First-principles data

Crystal & Symmetry & Method & Aggregate shear-wave velocity V$_S$ [km s⁻¹] & Debye temperature derived from elastic moduli [K] \\
\hline
La$_4$TeSe$_2$S$_5$ & #1 & PET-OMAD-S (machine-learned potential) & 1.683 & 193.7 \\
Co$_6$USc$_3$Ge$_2$ & #156 & SevenNet-0 (machine-learned potential) & 1.915 & 264.7 \\
Pb$_2$Ca$_2$Te$_3$S & #139 & PBEsol & 2.017 & 213.6 \\
RuCo4Al4Si & Amm2 & PET-OMat-S (machine-learned potential) & 4.019 & 583.8 \\
MgHgZn2TeSe3 & Cm & PET-OMat-S+D3(BJ) (machine-learned potential) & 1.819 & 204.1 \\
BiSc$_8$SbTe$_6$ & #42 & PET-OMat-S (machine-learned potential) & 2.407 & 268.4 \\
CuAuSeS$_3$ & #11 & PBEsol & 2.102 & 258.2 \\
Al$_4$Co$_5$Ti & #123 & PBEsol & 3.855 & 566.0 \\
Co$_{12}$TiTa$_3$ & #71 & EAM (force field) & 2.506 & 362.1 \\
Sn$_3$Ni$_6$Sc$_4$Ge & #6 & MACE-MPA-0 (machine-learned potential) & 2.727 & 356.1 \\
Al$_4$RhNi & #123 & r2SCAN & 3.164 & 422.0 \\
Ca$_4$H$_6$BrCl & #12 & PET-OMat-S (machine-learned potential) & 3.110 & 419.2 \\